Simulation summary

| Formula | Space group | Case | Theory | Remark | Result |
|---|---|---|---|---|---|
| polar orthorhombic HfO2 | Pca21 | F incorporated on the O sublattice next to Sr incorporated on the Hf sublattice (F_{O}–Sr_{Hf}), lowest-energy configuration for each charge state | r2SCAN | not checked against measurements | P_min (q = -1, EF at VBM), lowest principal value of the elastic dipole tensor Pij (P > 0 for expansion) 14.6 eV; intermediate principal double-force moment of the defect (elastic dipole, positive = expansive), charge -1, Fermi level at the top of the valence band 17.0 eV; largest principal elastic dipole component, q = -1, Fermi level referenced to and set at the VBM (positive sign for lattice dilation) 24.3 eV |
| (001)Si/SiO2 structure | - | Si atom (bonded to 1 S at 2.05 Å and 3 Si at 2.30 to 2.41 Å; bonded to the added S; 0.7 Å into the Si from the interface) at a Si dangling bond (backed by three Si, a model of the Pb1 centre) with added S (charge -1; at the interface) in a stack | r2SCAN ΔSCF on HSE06 geometries | atoms' shifts narrowly missed their lab check; one small model of the interface; the frozen core made Si's shifts 12% too large in test molecules | BE(Si 2p) − mean BE(Si 2p inside defect-free Si) -0.43 eV |
| α-cristobalite SiO2(101) with a single-silanol surface concentration of 4.9 × 10¹⁴ cm⁻² | - | reaction Zn-O-H* + Sn(NMe2)4 → Zn-O-Sn(NMe2)3* + HNMe2 (next cycle's ligand exchange; following O-H* + ZnMe2 → O-ZnMe* + CH4 and then O-ZnMe* + H2O → O-Zn(OH)* + CH4; the grafted Zn is bonded to one O and one OH of the surface), computational cell spanning 1.63 nm^2 | r2SCAN+rVV10 | - | product bond length r(Sn–O) for the newly formed bond 1.95 Å |
| HCOOH on hydroxylated wz-ZnO(0001) with 5.6 nm⁻² bridging OH | - | 0.92 intact molecules per nm² | r2SCAN+rVV10 | not checked against measurements; the slab has an unscreened polarization field; at best metastable, as a reacted form is lower in r2SCAN+rVV10; a bond of the surface opens | E_slab+ads − E_slab − E_ads,free -1.48 eV |
| the gas-phase oxygen transfer Rh(C2H4)2(acac) + N2O → RhO(C2H4)2(acac) + N2 | - | acac: acetylacetonate | ωB97M-V//ωB97X-D3(BJ) | this method missed its lab check on activation energies; spin-contaminated; a far lower saddle may exist | activation enthalpy at 298 K relative to the separated reactants on the singlet surface 168.7 kJ mol⁻¹ |
| amorphous Ga-Zn oxide (Ga:Zn = 5:1) | - | O atom (bonded to 1 Ga and 2 Zn at 1.89 to 1.95 Å), defect-free, quenched sample 3 | r2SCAN with semicore states | such values missed their lab check; a learned potential made the glass | C_Q(¹⁷O) 3.35 MHz |
| the reaction Mo(PhMe)2* → Mo(PhMe)* + PhMe* on Mo(110) precovered with 9.1 O per nm² | - | 1.75 nm² cell | harmonic transition-state theory on r2SCAN+rVV10//rev-vdW-DF2 | the same calculation in rev-vdW-DF2 missed its lab check on clean surfaces' barriers; the barrier may be too high, as the path starts above the reactants' lowest state; the path may rise further; any barrier to entering the layer is left out; only an estimate, as no saddle converged; may be too fast, as any rise to the separated fragments isn't counted | log10(reaction probability per collision from the gas) at 300 °C, site blocking by the layer ignored -2.6 |
| amorphous In-Ga-Zn-O (In:Ga:Zn = 5:1:6) | - | O atom (bonded to 1 In and 3 Zn at 1.91 to 2.05 Å), pristine, quenched model 7 | LAK on r2SCAN geometries | such values missed their lab check; a learned potential made the glass | C_Q(¹⁷O) -2.78 MHz |
| third transition state in the aqueous cleavage of the Si-As bond of SiH2(OH)-AsH2 (a cluster model of arsenic-doped silicon) by F⁻ with NH4⁺ | - | 3 further explicit waters, etchant at 1 mol/L, its parts already together, associative path; at this point: H transfer | B3LYP-D4/C-PCM | - | Si-As bond distance (bond to the leaving group) 4.156 Å; abs(ν_imag) 1033 cm⁻¹ |
| the second intermediate in the aqueous cleavage of the Si-O bond of Si(OSiH3)(OH)2-OH (a cluster model of SiO2) by two HF | - | 3 further explicit waters, etchant at 1 mol/L, its parts already together, associative path; at this point: adduct | B3LYP-D4/C-PCM | - | Si-O bond distance (bond to the leaving group) 1.677 Å; Si–F bond distance (new bond) 1.710 Å; angle between the newly bound group and the leaving group at the reaction center 92 deg |
| H interstitial near the interface of a-Al2O3 and the (-201) face of β-phase Ga2O3 | - | on the a-Al2O3 side, 4.2 Å from interface 2, bonds: 1 O at charge +1, 2 Al at charge -1 | TASK | one site in one model; shallow levels aren't counted | stable charge across the gap of β-Ga2O3 1 e |
| a free-standing (101) film of 6 cation layers cut from anatase (I41/amd) TiO2 | - | 2×1 cell, bare, doped with 1 N for O and 1 F for O per 39 Å² cell, dopants in the second cation layer | one-shot HSE06 on r2SCAN+rVV10 orbitals and geometries | the same calculation in r2SCAN+rVV10 missed its lab check | segregation energy (mid-slab reference, negative values favourable) -0.026 eV per N |